We ran r²SCAN ΔSCF on r²SCAN+rVV10 geometries on a surface Cu atom (bonded to 9 Cu, and to Cl and Si of the adsorbate; 0.1 Å above the adsorbate-free surface's top heavy atom) beside reacted SiMe2Cl2 (split into C2H6ClSi (on Cu) and Cl (on Cu)) on adsorbate-free Cu(111) (coverage 1.14 per nm²) (remark: its lab check passed, but had no case like this; other products may be lower) and found that its binding energy of the Cu 2p3/2 photoemission line (zero at the Fermi level, calibrated using one measured line) is 932.67 eV, its Cu 2p3/2 binding energy shift relative to the substrate peak is -0.14 eV, its initial-state contribution to the substrate-referenced copper 2p3/2 binding-energy shift is -0.16 eV and its final-state contribution to the Cu 2p3/2 core-level shift relative to the substrate peak is 0.02 eV.